Simulation summary

| Formula | Space group | Case | Method | Result |
|---|---|---|---|---|
| Ni₂MnFe | P6̄m2, No. 187 | superlattice with a 4 + 4 repeat | DFT-PBEsol | cell volume per atom 10.5 Å³ per atom |
| AlGaN₂ | P3m1, No. 156 | superlattice with a 3 + 3 repeat | DFT-PBEsol | cell volume per atom 10.9 Å³ per atom |
| PtSe2 | - | sheet, two layers, parallel, Se over a deeper Se | r2SCAN+rVV10 | ionisation energy 5.34 eV |
| Ga₃AlP₂Sb₂ | Cm, No. 8 | - | DFT-r2SCAN | conduction-band effective mass 0.12 m₀ |
| TaMo₂ | Fmmm, No. 69 | - | DFT-r2SCAN | electronic density of states near the Fermi level (within about 0.4 eV) 0.527 states/eV per atom |
| Pt₄S₃Se₄Te | P3m1, No. 156 | - | DFT (LDA) | cell volume per atom 19.3 Å³ per atom |
| AgAu | P4/mmm, No. 123 | superlattice with a 1 + 1 repeat | DFT-PBEsol | cell volume per atom 16.8 Å³ per atom |
| AlGaSb2 | P3m1 | 4 + 4 superlattice | DFT-PBEsol | cell volume per atom 28.9 Å³ per atom |